| compound | space group | functional | result |
|---|---|---|---|
| Au6 Ga1 La2 | P-3m1 | DFT (r2SCAN) | Au quadrupolar coupling constant C_Q (absolute value) 120 MHz; highest ν_NQR(Au) 63.5 MHz |
| CsNa3Hg | P21/m | DFT (r2SCAN) | Hg quadrupolar coupling constant C_Q (absolute value) 78.3 MHz; highest ν_NQR(Hg) 40.2 MHz |
| Ba1 Ni1 Sr3 | Pmn21 | r2SCAN+rVV10 | Ni quadrupolar coupling constant C_Q (absolute value) 9.61 MHz; highest ν_NQR(Ni) 4.81 MHz |
| Au1 Ga2 Ge1 Sr1 | Imm2 | DFT (r2SCAN) | Au quadrupolar coupling constant C_Q (absolute value) 87.7 MHz; highest ν_NQR(Au) 49.1 MHz |
| Ag2 Au1 Pt1 | C2/m | DFT (r2SCAN) | Au quadrupolar coupling constant C_Q (absolute value) 166 MHz; highest ν_NQR(Au) 89.5 MHz |
| Ba2 Mg6 Rh1 Zn1 | R-3m | DFT (r2SCAN) | Zn quadrupolar coupling constant C_Q (absolute value) 2.87 MHz; highest ν_NQR(Zn) 0.861 MHz |
| MgAu2F8 | C2/m | r2SCAN+rVV10 | Au quadrupolar coupling constant C_Q (absolute value) 400 MHz; highest ν_NQR(Au) 200 MHz |
| Au1 Mo1 Pd6 | P4/mmm | DFT (r2SCAN) | Au quadrupolar coupling constant C_Q (absolute value) 71.4 MHz; highest ν_NQR(Au) 35.7 MHz |
| Cr3 Ir4 Ni1 | I4/mmm | DFT (r2SCAN) | Ir quadrupolar coupling constant C_Q (absolute value) 180 MHz; highest ν_NQR(Ir) 89.9 MHz |
| NaOs2F11 | I4/mcm | DFT (r2SCAN) | Os quadrupolar coupling constant C_Q (absolute value) 562 MHz; highest ν_NQR(Os) 281 MHz |
| Os1 Pt3 Si4 Th2 | P-4m2 | DFT (r2SCAN) | Os quadrupolar coupling constant C_Q (absolute value) 643 MHz; highest ν_NQR(Os) 321 MHz |
| Hf2 Mg1 Pt9 | P4/mmm | DFT (r2SCAN) | Hf quadrupolar coupling constant C_Q (absolute value) 77.6 MHz; highest ν_NQR(Hf) 16.6 MHz |